We ran r2SCAN+rVV10 on the reaction [C6H17N2Si]* + Mo(C6H6)2 → [C6H17N2Si]Mo(C6H6)* + C6H6 at a full inhibitor layer of bis(dimethylamino)dimethylsilane (bound by SiMe2(NMe2)2 → SiC6H17N2* + ½ H2; 2.0 per nm²) on bare Mo(110) (1.54 nm² cell) (remark: not checked against measurements; a spectator ligand has slipped on or left its metal; a structure isn't fully relaxed; from a constrained structure, not a true saddle) and found that its transition-state energy (relative to the separated reactants) is 1.94 eV.
We ran r2SCAN on B on Mg's site next to B on Mg's site in MgO (space group Fm-3m) (charge 0, C2 symmetry, atom: one of the defect's two B, with 3 O, 1 B and 3 Mg as neighbours) (remark: the structure may be metastable in r2SCAN) and found that its on-site force constant (stiffest axis, with all other atoms held) is 47.3 eV/Å², its on-site force constant (middle axis, with all other atoms held) is 19.5 eV/Å² and its on-site force constant (softest axis, with all other atoms held) is 14.1 eV/Å².
We ran transition-state theory on rev-vdW-DF2 on a single Ni adatom on θ-TaN(0001), with a full layer of NH in the places of the next N (remark: the same calculation in r2SCAN+rVV10 missed its lab check on barriers; an idealized termination) and found that its rate per path of hopping in the easiest direction (25 °C) is 6.9 s⁻¹, its rate per path of hopping in the easiest direction (100 °C) is 1900 s⁻¹, its rate per path of hopping in the easiest direction (250 °C) is 1.1e+06 s⁻¹ and its rate per path of hopping in the easiest direction (400 °C) is 4e+07 s⁻¹.
We ran r2SCAN+rVV10 on a surface O atom (bonded to Si, and to Al of the adsorbate; 0.3 Å below the adsorbate-free surface's top heavy atom) beside the adsorbed product of the step O-AlMe(OiPr)* + H2O → O-Al(OH)(OiPr)* + CH4 (earlier: AlMe2(OiPr) monomer binds at O-H and loses Me as CH4) on α-cristobalite SiO2(101) slab with single (Q3) silanols at a coverage of 4.9 nm⁻² (surface coverage 0.61 nm⁻²) (remark: the product may have lower forms) and found that its bond length O-Si is 1.59 Å and its bond length O-Al (to the adsorbate) is 1.72 Å.
When gaseous AlH(NMe2)2 (name: bis(dimethylamido)hydridoaluminium) is calculated with ωB97M-V without VV10//ωB97X-D3(BJ) (remark: not checked against measurements), the mean static electronic polarizability is 14.5 Å³.
We ran r2SCAN+rVV10 on a gain peak (mostly the antisymmetric C-H stretch of CH3 bonded to N; the lower in wavenumber of 2 such) in the infrared difference spectrum (after less before, reacting groups only, field normal to the surface, 20 cm-1 line width) of the step Ge-H* + Hf(NMe2)4 → Ge-Hf(NMe2)3* + HNMe2 on 2×1-reconstructed (100) face of germanium with one hydrogen atom chemisorbed on every dimer atom (supercell cross-section 1.3 nm²) (remark: the product may have lower forms) and found that its harmonic wavenumber is 2989 cm-1.
We ran r2SCAN on an indium-site vacancy (V(In)) in bixbyite diindium trioxide (space group Ia-3) (In site with O coordination number 6 and average bond distance 2.19 Å, supercell moment 1 μB for charge 0, 0 μB for charge -1) (remark: one charge is never the lowest (negative U); a lower electronic state was found; the host also self-traps holes; such barriers missed their lab check, and real ones can be far lower) and found that its Marcus capture barrier (hole capture at charge -1) is 0.01 eV.
We ran DD-RSH-CAM on copper incorporated on the strontium sublattice (Cu(Sr)) in cubic strontium titanium trioxide (remark: this method missed its lab check) and found that its highest stable charge is 1 e and its lowest stable charge is -1 e.